Computed values

r²SCAN predicts that B2 W0.5Mo0.5 has a maximum phonon wavenumber of 273 1/cm, an average phonon frequency of 183 1/cm, a first-moment Debye temperature of 351 K, a width of the largest phonon bandgap of 0 1/cm, a ZPE of 34.0 meV/atom and a constant-volume specific heat (Cv, 298 K) of 0.166 kJ/(kg K).